Computed values

r2SCAN+rVV10 run on CuCl(110) surface, reaction Cu* + THF(g) → Cu(THF)* at a top Cu atom (originally bonded to 3 Cl), surface unit cell of 1.60 nm² (remark: not checked against measurements; the whole slab distorted, so it may not be the real surface) finished: reaction energy ΔE for taking up the ligand = -0.86 eV
r2SCAN+rVV10 run on β-phase ZrF4(100) with a single added ZrF4 unit, reaction Zr(OiPr)3* + F* + iPrOH(g) → Zr(OiPr)4* + HF(g) at the added Zr atom (originally bonded to 6 F), surface unit cell of 1.54 nm² (remark: not checked against measurements; a state may be metastable) finished: reaction energy ΔE for taking up the ligand = 0.03 eV
r2SCAN+rVV10 run on (0001) surface of fluorinated α-Al2O3, 10.2 F atoms/nm², reaction Al(SCH3)2* + F* + CH3SH(g) → Al(SCH3)3* + HF(g) at a top Al atom (originally bonded to 3 F and 3 O), with surface reconstruction, 1.37 nm² surface cell (remark: not checked against measurements; a state may be metastable; the surface has many rebuilt forms, and lower ones may exist) finished: reaction energy ΔE for taking up the ligand = 0.69 eV
RPBE//r2SCAN+rVV10 run on amorphous SiO2 with 1.4 free OH groups per square nanometre, reaction Si(tfac)3* + Htfac(g) → Si(tfac)4* + H* (on O) (tfac = trifluoroacetylacetonate) at a top Si atom (originally bonded to 4 O), surface unit cell of 1.45 nm² (remark: not checked against measurements; a state may be metastable; another Si also takes a fifth neighbour, which the equation doesn't show; crowded by its periodic images; one patch of a glass that a learned potential made; the site is in a strained three-membered ring; the surface is metastable, as it has a lower form) finished: reaction energy ΔE for taking up the ligand = 0.06 eV
r2SCAN+rVV10 run on GaF3 (amorphous), reaction Ga* + F* + C2H6(g) → Ga(C2H5)* + HF(g) at a top Ga atom (originally bonded to 5 F), surface unit cell of 1.39 nm² (remark: not checked against measurements; one site of one small amorphous model) finished: reaction energy ΔE for taking up the ligand = 0.37 eV
rev-vdW-DF2//r2SCAN+rVV10 run on HfF4(-111), reaction Hf(NMe2)2* + F* + HNMe2(g) → Hf(NMe2)3* + HF(g) at a top Hf atom (originally bonded to 6 F), 1.78 nm² cell (remark: not checked against measurements; a state may be metastable) finished: reaction energy ΔE for taking up the ligand = 1.15 eV
HSE06-D3(BJ)//r2SCAN+rVV10 run on SrF2(111) surface, reaction Sr* + PEt3(g) → Sr(PEt3)* at a top Sr atom (originally bonded to 7 F), surface unit cell of 1.29 nm² (remark: not checked against measurements) finished: reaction energy ΔE for taking up the ligand = -0.97 eV
HSE06-D3(BJ)//r2SCAN+rVV10 run on MgF2(110) surface, reaction Mg* + CH3CN(g) → Mg(CH3CN)* at a top Mg atom (originally bonded to 5 F), surface unit cell of 1.58 nm² (remark: not checked against measurements) finished: reaction energy ΔE for taking up the ligand = -1.21 eV
HSE06-D3(BJ)//r2SCAN+rVV10 run on six-coordinated surface site of ScF3(100), reaction Sc(NH3)* + NH3(g) → Sc(NH3)2* at a top Sc atom (originally bonded to 6 F), surface unit cell of 1.62 nm² (remark: not checked against measurements; a state may be metastable) finished: reaction energy ΔE for taking up the ligand = -0.32 eV
HSE06-D3(BJ)//r2SCAN+rVV10 run on NiCl2(10-14) surface, reaction Ni(CH3COO)* + Cl* + CH3COOH(g) → Ni(CH3COO)2* + HCl(g) at a top Ni atom (originally bonded to 5 Cl), surface unit cell of 1.44 nm² (remark: not checked against measurements) finished: reaction energy ΔE for taking up the ligand = 0.38 eV
rev-vdW-DF2//r2SCAN+rVV10 run on CdF2(111) surface, reaction Cd(OCH3)* + F* + CH3OH(g) → Cd(OCH3)2* + HF(g) at a top Cd atom (originally bonded to 7 F), surface unit cell of 1.50 nm² (remark: not checked against measurements; a state may be metastable) finished: reaction energy ΔE for taking up the ligand = 0.23 eV
ωB97M-V//r2SCAN+rVV10 run on HfOF2 (amorphous), reaction HfH2* + F* + H2(g) → HfH3* + HF(g) at a top Hf atom (originally bonded to 6 F), surface unit cell of 1.39 nm² (remark: not checked against measurements; one site of one small amorphous model) finished: reaction energy ΔE for taking up the ligand = 1.36 eV
r2SCAN+rVV10 run on fluorinated anatase TiO2(101), with 10.3 F per nm², reaction Ti(Me2amd)* + F* + H(Me2amd)(g) → Ti(Me2amd)2* + HF(g) (Me2amd = N,N'-dimethylacetamidinate) at a top Ti atom (originally bonded to 4 O and 2 F), surface unit cell of 1.16 nm² (remark: not checked against measurements; a state may be metastable) finished: reaction energy ΔE for taking up the ligand = 0.56 eV
ωB97M-V//r2SCAN+rVV10 run on 6-fold site of α-AlF3(01-12), reaction Al* + F* + Al(CH3)3(g) → Al(CH3)* + AlF(CH3)2(g) at a top Al atom (originally bonded to 6 F), surface unit cell of 1.92 nm² (remark: not checked against measurements) finished: reaction energy ΔE for taking up the ligand = -0.05 eV
rev-vdW-DF2//r2SCAN+rVV10 run on NiF2(110) surface, reaction Ni(hfac)* + F* + Hhfac(g) → Ni(hfac)2* + HF(g) at a top Ni atom (originally bonded to 5 F), surface unit cell of 1.20 nm² (remark: not checked against measurements; crowded by its periodic images) finished: reaction energy ΔE for taking up the ligand = 0.50 eV
ωB97M-V//r2SCAN+rVV10 run on fluorinated In2O3(111) surface of the bixbyite phase at a F coverage of 3.4 nm⁻², reaction In* + F* + iPrOH(g) → In(OiPr)* + HF(g) at a top In atom (originally bonded to 3 O and 3 F), surface unit cell of 1.78 nm² (remark: not checked against measurements) finished: reaction energy ΔE for taking up the ligand = -0.25 eV